Dy4Hg5Zn2 [P2/m] | r²SCAN+rVV10 | formation energy -0.5 eV atom⁻¹
OsSn [P213] | Boltzmann equation in r²SCAN | ratio of coherence conductivity κ_c to total lattice thermal conductivity κ_L at 300 K (BTE with the r2SCAN functional) 3.53 % | lattice thermal conductivity anisotropy ratio κ_max/κ_min at 300 K (BTE, r2SCAN) 1.00 | smallest eigenvalue of the κ_L tensor at 300 K (r2SCAN-BTE) 3.41 W/m-K | ⟨Γ/ω⟩ (phonon BTE, r2SCAN, 300 K) 1.46 % | average κ_L (r2SCAN, 300 K) 3.4 W/m-K
Zr6PdBi2 [P-62m] | r2SCAN meta-GGA | rigidity modulus 59 GPa | tensile modulus 150 GPa
Zn4Se3S [I-42m], (001) surface | r²SCAN+rVV10 | E_surf 0.8 J m-2
Ag4W5O17 [P-1] | HSE06 hybrid DFT | mean atomic volume 15 Å³/atom
Tl2O3 [No. 206] | HSE06 hybrid DFT | calculated direct band gap 0.26 eV [expt.: band gap 1.4 eV]
Ti3SiN [No. 63], (130)-oriented surface | r2SCAN meta-GGA | E_surf 1.9 J m-2
CsP3O8 [P-1] | r2SCAN meta-GGA | density 2.82 g/cc | ΔE vs. competing phases 35 meV/atom | cohesive energy (E_coh) 5.03 eV atom⁻¹